DFT results

Sr2MgP2 [P21/c] by DD-r2SCANH with spin-orbit coupling -> offset of the lowest direct gap above the band gap computed with DD-r²SCANH 0.01 eV
antifluorite K2O by DD-r2SCANH -> offset of the lowest direct gap above the band gap computed with DD-r²SCANH 0.49 eV
monoclinic KAlICl3 [No. 14] by DD-r2SCANH with spin-orbit coupling -> offset of the lowest direct gap above the band gap computed with DD-r²SCANH 0.02 eV
kyawthuite (BiSbO4) [No. 15] by DD-r2SCANH with spin-orbit coupling -> offset of the lowest direct gap above the band gap computed with DD-r²SCANH 0.09 eV
rhombohedral Pb2GaSbO6 [No. 146] by DD-r2SCANH with spin-orbit coupling -> offset of the lowest direct gap above the band gap computed with DD-r²SCANH 0.67 eV
orthorhombic Sr3CeS7 [No. 44] by DD-r2SCANH with spin-orbit coupling -> offset of the lowest direct gap above the band gap computed with DD-r²SCANH 0.08 eV
ScSeI [Pmmn] by DD-r2SCANH with spin-orbit coupling -> offset of the lowest direct gap above the band gap computed with DD-r²SCANH 0.08 eV
SnP2S6 [R3] by DD-r2SCANH with spin-orbit coupling -> offset of the lowest direct gap above the band gap computed with DD-r²SCANH 0.19 eV
trigonal TlCuAu2S2 [No. 162] by DD-r2SCANH with spin-orbit coupling -> offset of the lowest direct gap above the band gap computed with DD-r²SCANH 0.15 eV
tetragonal Cs2SrPbI6 [No. 123] by DD-r2SCANH with spin-orbit coupling -> offset of the lowest direct gap above the band gap computed with DD-r²SCANH 0.00 eV
triclinic Zn3(SO4)2(TeO3) [No. 1] by DD-r2SCANH with spin-orbit coupling -> offset of the lowest direct gap above the band gap computed with DD-r²SCANH 0.01 eV
TlLuTa2O8 [C2] by DD-r2SCANH with spin-orbit coupling -> offset of the lowest direct gap above the band gap computed with DD-r²SCANH 0.00 eV
tetragonal LaAgOTe [No. 129] by DD-r2SCANH with spin-orbit coupling -> offset of the lowest direct gap above the band gap computed with DD-r²SCANH 0.07 eV
orthorhombic SrTaO2N [No. 19] by DD-r2SCANH with spin-orbit coupling -> offset of the lowest direct gap above the band gap computed with DD-r²SCANH 0.00 eV
trigonal BaCa2As2 [No. 164] by DD-r2SCANH with spin-orbit coupling -> offset of the lowest direct gap above the band gap computed with DD-r²SCANH 0.17 eV
tetragonal Sr2CoH5 [No. 107] by DD-r2SCANH with spin-orbit coupling -> offset of the lowest direct gap above the band gap computed with DD-r²SCANH 0.11 eV